Task: estimate the HSE06 (partly with r2SCAN force constants) + T-matrix and Boltzmann transport result for H substituting for O in ZnO (q = +1, defect density 1×10²⁰ cm⁻³, without phonon-carrier scattering) (remark: the same calculation in r2SCAN missed its lab check on dopants that give free carriers; the defect's scattering is probably a little low; rough, as an atom is too loosely held to be harmonic).
Answer: mean phonon-defect scattering rate (1.5 THz) 16 ns⁻¹, mean phonon-defect scattering rate (2 THz) 110 ns⁻¹, mean phonon-defect scattering rate (3 THz) 35 ns⁻¹ and mean phonon-defect scattering rate (4 THz) 53 ns⁻¹

Q: What does HSE06 (partly with r2SCAN force constants) + T-matrix and Boltzmann transport give for C on In's site in zinc-blende InP [F-43m] (charge +1, no free-carrier scattering, 1e20 defects/cm³) (remark: the same calculation in r2SCAN missed its lab check on dopants that give free carriers; the defect's scattering is probably a little low)?
A: The mean phonon-defect scattering rate (0.5 THz) is 0.061 ns⁻¹, the mean phonon-defect scattering rate (1 THz) is 1.4 ns⁻¹, the mean phonon-defect scattering rate (1.5 THz) is 13 ns⁻¹, the mean phonon-defect scattering rate (2 THz) is 43 ns⁻¹ and the mean phonon-defect scattering rate (3 THz) is 84 ns⁻¹.

Q: What does HSE06 (partly with r2SCAN force constants) + T-matrix and Boltzmann transport give for N substituting for As in GaAs (with 1 × 10²⁰ cm⁻³ of charge-neutral defects) (remark: the same calculation in r2SCAN missed its lab check)?
A: The mean phonon-defect scattering rate (0.5 THz) is 0.0089 ns⁻¹, the mean phonon-defect scattering rate (1 THz) is 0.18 ns⁻¹, the mean phonon-defect scattering rate (1.5 THz) is 1.4 ns⁻¹, the mean phonon-defect scattering rate (2 THz) is 10 ns⁻¹, the mean phonon-defect scattering rate (3 THz) is 77 ns⁻¹ and the mean phonon-defect scattering rate (4 THz) is 34 ns⁻¹.

Task: estimate the PBEsol (partly with r2SCAN force constants) + T-matrix and Boltzmann transport result for an Au interstitial in Si (q = +1, defect density 1×10²⁰ cm⁻³, without phonon-carrier scattering) (remark: the same calculation in r2SCAN missed its lab check on dopants that give free carriers; from a small supercell, whose images affect the defect strongly; rough, as an atom is too loosely held to be harmonic).
Answer: mean phonon-defect scattering rate (1 THz) 2.1 ns⁻¹, mean phonon-defect scattering rate (1.5 THz) 50 ns⁻¹, mean phonon-defect scattering rate (2 THz) 380 ns⁻¹, mean phonon-defect scattering rate (3 THz) 98 ns⁻¹, mean phonon-defect scattering rate (4 THz) 120 ns⁻¹ and mean phonon-defect scattering rate (6 THz) 110 ns⁻¹

Task: estimate the HSE06 (partly with r2SCAN force constants) + T-matrix and Boltzmann transport result for Zn on Ga's site in zinc-blende GaP [F-43m] (charge -1, no free-carrier scattering, 1e20 defects/cm³) (remark: the same calculation in r2SCAN missed its lab check on dopants that give free carriers; the defect's scattering is probably a little low).
Answer: mean phonon-defect scattering rate (0.5 THz) 0.0013 ns⁻¹, mean phonon-defect scattering rate (1 THz) 0.022 ns⁻¹, mean phonon-defect scattering rate (1.5 THz) 0.13 ns⁻¹, mean phonon-defect scattering rate (2 THz) 0.68 ns⁻¹ and mean phonon-defect scattering rate (3 THz) 13 ns⁻¹

Q: What does r2SCAN + T-matrix and Boltzmann transport give for N substituting for O in ZnInGaO<sub>4</sub> [#160] (ordered structure, O site coordinated by 3 Ga and 1 Zn, neutral charge state, 1 unpaired electron, defect concentration 1×10²⁰ cm⁻³) (remark: this method missed its lab check; leaves out scattering by the defect's spin or reorientation; the real, disordered material conducts heat much less well)?
A: The mean phonon-defect scattering rate (0.5 THz) is 0.0010 ns⁻¹, the mean phonon-defect scattering rate (1 THz) is 0.022 ns⁻¹, the mean phonon-defect scattering rate (1.5 THz) is 0.15 ns⁻¹, the mean phonon-defect scattering rate (2 THz) is 0.71 ns⁻¹, the mean phonon-defect scattering rate (3 THz) is 15 ns⁻¹ and the mean phonon-defect scattering rate (4 THz) is 5.3 ns⁻¹.

Q: What does HSE06 (partly with r2SCAN force constants) + T-matrix and Boltzmann transport give for a Mg interstitial in diamond (C) (with 1 × 10²⁰ cm⁻³ of charge-neutral defects) (remark: the same calculation in r2SCAN missed its lab check; from a small supercell, whose images affect the defect strongly)?
A: The mean phonon-defect scattering rate (4 THz) is 1.3 ns⁻¹, the mean phonon-defect scattering rate (6 THz) is 12 ns⁻¹, the mean phonon-defect scattering rate (8 THz) is 160 ns⁻¹, the mean phonon-defect scattering rate (12 THz) is 220 ns⁻¹, the mean phonon-defect scattering rate (16 THz) is 200 ns⁻¹ and the mean phonon-defect scattering rate (24 THz) is 200 ns⁻¹.

Q: What does HSE06 (partly with r2SCAN force constants) + T-matrix and Boltzmann transport give for a substitutional Y atom in Ge (1×10²⁰ cm⁻³ defects in the -1 charge state, Y displaced from the lattice site on relaxation, without phonon–carrier scattering) (remark: the same calculation in r2SCAN missed its lab check on dopants that give free carriers; from a small supercell, whose images affect the defect strongly; rough, as an atom is too loosely held to be harmonic)?
A: The mean phonon-defect scattering rate (0.5 THz) is 0.32 ns⁻¹, the mean phonon-defect scattering rate (1 THz) is 94 ns⁻¹, the mean phonon-defect scattering rate (1.5 THz) is 41 ns⁻¹, the mean phonon-defect scattering rate (2 THz) is 130 ns⁻¹, the mean phonon-defect scattering rate (3 THz) is 100 ns⁻¹ and the mean phonon-defect scattering rate (4 THz) is 80 ns⁻¹.

Task: estimate the PBEsol (partly with r2SCAN force constants) + T-matrix and Boltzmann transport result for Co substituting for Mg in MgO (q = +1, defect density 1×10²⁰ cm⁻³, without phonon-carrier scattering) (remark: the same calculation in r2SCAN missed its lab check on dopants that give free carriers; the defect's scattering is probably a little low).
Answer: mean phonon-defect scattering rate (2 THz) 0.21 ns⁻¹, mean phonon-defect scattering rate (3 THz) 1.3 ns⁻¹, mean phonon-defect scattering rate (4 THz) 5.7 ns⁻¹, mean phonon-defect scattering rate (6 THz) 57 ns⁻¹, mean phonon-defect scattering rate (8 THz) 72 ns⁻¹ and mean phonon-defect scattering rate (12 THz) 93 ns⁻¹

Task: estimate the r2SCAN + T-matrix and Boltzmann transport result for a P interstitial in zincblende Ge<sub>0.5</sub>Si<sub>0.5</sub> [#216] (ordered structure, +1 charge state, defect concentration 1×10²⁰ cm⁻³, electron-phonon scattering neglected) (remark: this method missed its lab check on dopants that give free carriers; the real, disordered material conducts heat much less well; rough, as an atom is too loosely held to be harmonic).
Answer: mean phonon-defect scattering rate (0.5 THz) 0.0065 ns⁻¹, mean phonon-defect scattering rate (1 THz) 0.16 ns⁻¹, mean phonon-defect scattering rate (1.5 THz) 120 ns⁻¹, mean phonon-defect scattering rate (2 THz) 9.3 ns⁻¹, mean phonon-defect scattering rate (3 THz) 69 ns⁻¹ and mean phonon-defect scattering rate (4 THz) 110 ns⁻¹

Task: estimate the r2SCAN + T-matrix and Boltzmann transport result for Al substituting for Ga in β-Ga<sub>2</sub>O<sub>3</sub> [#12] (1 × 10²⁰ charge-neutral defects per cm³ on tetrahedral gallium sites) (remark: this method missed its lab check).
Answer: mean phonon-defect scattering rate (1.5 THz) 0.21 ns⁻¹, mean phonon-defect scattering rate (2 THz) 0.82 ns⁻¹, mean phonon-defect scattering rate (3 THz) 4.0 ns⁻¹, mean phonon-defect scattering rate (4 THz) 18 ns⁻¹ and mean phonon-defect scattering rate (6 THz) 49 ns⁻¹

Q: What does PBEsol (partly with r2SCAN force constants) + T-matrix and Boltzmann transport give for C on B's site in zinc-blende BP [F-43m] (neutral, 1 unpaired electron, 1e20 defects/cm³) (remark: the same calculation in r2SCAN missed its lab check; leaves out scattering by the defect's spin or reorientation; from a small supercell, whose images affect the defect strongly; sensitive to a small gap between the defect's levels)?
A: The mean phonon-defect scattering rate (1.5 THz) is 0.0067 ns⁻¹, the mean phonon-defect scattering rate (2 THz) is 0.021 ns⁻¹, the mean phonon-defect scattering rate (3 THz) is 0.11 ns⁻¹, the mean phonon-defect scattering rate (4 THz) is 0.36 ns⁻¹, the mean phonon-defect scattering rate (6 THz) is 2.7 ns⁻¹ and the mean phonon-defect scattering rate (8 THz) is 7.2 ns⁻¹.

Task: estimate the HSE06 (partly with r2SCAN force constants) + T-matrix and Boltzmann transport result for an O interstitial in beta-SiC (with 1 × 10²⁰ cm⁻³ of charge-neutral defects) (remark: the same calculation in r2SCAN missed its lab check; from a small supercell, whose images affect the defect strongly; rough, as an atom is too loosely held to be harmonic).
Answer: mean phonon-defect scattering rate (2 THz) 0.37 ns⁻¹, mean phonon-defect scattering rate (3 THz) 0.98 ns⁻¹, mean phonon-defect scattering rate (4 THz) 3.9 ns⁻¹, mean phonon-defect scattering rate (6 THz) 72 ns⁻¹, mean phonon-defect scattering rate (8 THz) 96 ns⁻¹ and mean phonon-defect scattering rate (12 THz) 63 ns⁻¹

Task: estimate the PBEsol (partly with r2SCAN force constants) + T-matrix and Boltzmann transport result for P substituting for In in InAs (q = +2, defect density 1×10²⁰ cm⁻³, without phonon-carrier scattering) (remark: the same calculation in r2SCAN missed its lab check on dopants that give free carriers; the defect's scattering is probably a little low; the host's gap nearly or wholly closes in this functional).
Answer: mean phonon-defect scattering rate (0.5 THz) 0.057 ns⁻¹, mean phonon-defect scattering rate (1 THz) 3.0 ns⁻¹, mean phonon-defect scattering rate (1.5 THz) 63 ns⁻¹ and mean phonon-defect scattering rate (2 THz) 81 ns⁻¹

Q: What does HSE06 (partly with r2SCAN force constants) + T-matrix and Boltzmann transport give for Sb substituting for Al in α-Al<sub>2</sub>O<sub>3</sub> [#167] (q = +2, defect density 1×10²⁰ cm⁻³, without phonon-carrier scattering) (remark: the same calculation in r2SCAN missed its lab check on dopants that give free carriers; the defect's scattering is probably a little low)?
A: The mean phonon-defect scattering rate (2 THz) is 1.3 ns⁻¹, the mean phonon-defect scattering rate (3 THz) is 10 ns⁻¹, the mean phonon-defect scattering rate (4 THz) is 66 ns⁻¹, the mean phonon-defect scattering rate (6 THz) is 210 ns⁻¹, the mean phonon-defect scattering rate (8 THz) is 130 ns⁻¹ and the mean phonon-defect scattering rate (12 THz) is 160 ns⁻¹.

Task: estimate the r2SCAN + T-matrix and Boltzmann transport result for interstitial Cu in wurtzite GaN [P63mc] (charge +1, no free-carrier scattering, 1e20 defects/cm³) (remark: this method missed its lab check on dopants that give free carriers; the defect's scattering is probably a little low).
Answer: mean phonon-defect scattering rate (1 THz) 0.083 ns⁻¹, mean phonon-defect scattering rate (1.5 THz) 0.60 ns⁻¹, mean phonon-defect scattering rate (2 THz) 3.6 ns⁻¹, mean phonon-defect scattering rate (3 THz) 67 ns⁻¹, mean phonon-defect scattering rate (4 THz) 81 ns⁻¹ and mean phonon-defect scattering rate (6 THz) 82 ns⁻¹